Simulation summary

Crystal	Symmetry	System	Theory	Net magnetic moment [μB per atom]	observed
Li2MnBr4	Cmmm, no. 65	-	PBEsol+SOC	0.71	-
IrRhCo8	P21/m	2 + 2 superlattice	GGA-PBEsol	1.34	-
CoNi	P4/nmm, no. 129	4 + 4 superlattice	PBEsol+SOC	1.10	Co0.5Ni0.5 (alloy, fcc, Fm-3m): saturation moment per atom 1.173 μB (298 K)
Sr2Ca2NiCo3	Pmm2, no. 25	1 + 1 superlattice	LDA	0.27	-